DFT results

1. BaO3Ti (space group Amm2), neutral v_Ti defect, 30-atom supercell: RPBE cell spin magnetic moment 4 μB, maximum spin magnetic moment on a single atom 0.452 μB
2. GeSb2Se2Te2 (space group R3m), atomically thin sheet, 1 ML: LAK (remark: doubtful: it includes the strain energy of another functional's geometry) formation energy 0.0 eV atom⁻¹
3. ordered Si0.5Sn0.375Ge0.125 (space group P-43m): PBEsol density of states within about 0.4 eV of the Fermi energy 0.046 states/eV per atom
4. Cd2Sn2Hg4Te7S (space group I4/mmm): SevenNet-l3i5 (machine-learned potential) bulk modulus B_0 46 GPa
5. Ge2Si2TaW (space group Amm2), Ga_Ge defect (next to 5 Si, 2 Ta and 3 W), sublattice concentration 1/12: PBEsol lattice parameter along the a axis 4.645 Å, cell length b 4.645 Å, cell length c 8.162 Å, mean distance between the dopant and its 10 nearest neighbours 2.703 Å, lattice volume change on a per-atom basis 0.103 %
6. AlO3Sc(100) surface (space group C2/m), 6.2-Å-thick slab: rigid-ion Morse (force field) surface energy 1.0 J/m^2
7. BeCd3S2Se2 (space group Cmm2), neutral F_i defect, 32 atoms per supercell, pure elements as reference: r2SCAN+D3(BJ)-ATM formation enthalpy -1.9 eV
8. arsenopyrite-type FeSSb: HSEsol calculated E_gap 1.4 eV